Computed values

monoclinic ordered Mg0.25Zn0.75O (#6), [100], [001] shear strain component = +4.5%; DFT-PBE; average nearest-neighbor distance ⟨d_NN⟩: 1.993 Å; smallest first-neighbour distance of oxygen: 1.977 Å; longest center-to-vertex distance in the O coordination polyhedron: 2.019 Å
FeCoB2 (Pmn21), +1.2% shear strain between [001] and [100]; DFT-PBE; average nearest-neighbor distance ⟨d_NN⟩: 1.956 Å; smallest first-neighbour distance of cobalt: 2.092 Å; longest center-to-vertex distance in the Co coordination polyhedron: 2.134 Å
orthorhombic K2Au2GeSe4 (#70), in the K2Ag2GeSe4 lattice; DFT-PBE; average nearest-neighbor distance ⟨d_NN⟩: 2.643 Å; average of the 2 shortest interatomic distances from the Au site: 2.478 Å
niobium selenide NbSe2, 2D sheet, +0.75% in-plane biaxial strain; DFT-PBE; average nearest-neighbor distance ⟨d_NN⟩: 2.621 Å; geometric thickness (center to center of the outermost atoms): 3.339 Å; smallest first-neighbour distance of niobium: 2.621 Å; longest center-to-vertex distance in the Nb coordination polyhedron: 2.621 Å